Calculations on a sheet of VSe2H (2L, parallel, top-layer Se over bottom-layer V) with MACE-MPA-0+D3(BJ) (machine-learned potential) yield an adhesion energy between the two layers of 0.519 J m-2.

With DFT-LDA, we obtain for a sheet of Ge2SeTe (2L, parallel, top-layer Se over bottom-layer Ge) an adhesion energy between the two layers of 0.127 J m-2.

With r²SCAN+D3(BJ), we obtain for a sheet of SrH2S2 (180°-twisted bilayer, H-on-H stacking) an adhesion energy between the two layers of 0.052 J m-2.

With r²SCAN+rVV10, we obtain for a sheet of GeSb2Se4 (180°-twisted bilayer, Se-on-Ge stacking) an adhesion energy between the two layers of 0.306 J m-2.

Calculations on a sheet of SnHgSe2 (tin mercury selenide) (bilayer, parallel stacking, Se above a hollow site) with DFT-LDA yield an adhesion energy between the two layers of 0.254 J m-2.

With MACE-MPA-0+D3(BJ) (machine-learned potential), we obtain for a sheet of MgSnSi2O6 (2L, parallel, top-layer Sn over bottom-layer Mg) an adhesion energy between the two layers of 0.510 J m-2.

With PBEsol+D3(BJ), we obtain for a sheet of SiS2 (two stacked monolayers, same orientation, sulfur above deeper-lying sulfur) an adhesion energy between the two layers of 0.513 J m-2.

With r²SCAN+D3(BJ), we obtain for a sheet of GeP (two layers, parallel, P over a deeper P) an adhesion energy between the two layers of 0.288 J m-2.